Formula, Symmetry, Theory, Result
cubic YRu2, Fd-3m, r²SCAN, nearest neighbours (Ru–Ru) 2.66 Å; nearest neighbours (Y–Ru) 3.11 Å
cubic Pd7Bi, Fm-3m, r²SCAN, shear modulus 30.3 GPa; Young's modulus 85.6 GPa; Poisson ratio 0.41; density 12.4 g/cm³; hydrostatic bulk modulus 164 GPa; universal anisotropy index 3.7